Calculated properties

Q: What does DFT (PBEsol) give for Al2TiLa3O9 [P4/mmm, tetragonal]?
A: The mean density of states in a window of roughly ±0.4 eV centred on EF is 0.192 states/eV per atom, the spin polarization near EF is 30.14 % and the highest spin moment of any atom is 0.490 μ_B.

Task: estimate the DFT (PBEsol) result for Ag6AsPO8 [P23, cubic] (under 8 GPa) (remark: doubtful).
Answer: mean density of states in a window of roughly ±0.4 eV centred on EF 0.079 states/eV per atom